Q: What does HSE06@PBE give for alpha-quartz GeO2 (space group P3221) (biaxial ε∥ = +2%, (10-10) plane)?
A: The computed direct gap Eg,dir is 5.034 eV.
As measured, unstrained GeO2 (hexagonal, quartz type, P3121) has a band gap of 6.6 eV.